* near-interfacial V_O in a stack of nitrided SiO2 on the polar basal planes of 4H-SiC, depth 5.4 Å in a-SiO2 from interface 2, C-face 4H-SiC(000-1)/nitrided SiO2, site bound to 2 Si: HSE (remark: one site in one model; the carrier is trapped on other atoms nearby; its rebonding leaves an atom further out short of a bond; not converged with the cell's size; this method missed its lab check) defect effective U parameter centered on charge state +1 1.33 eV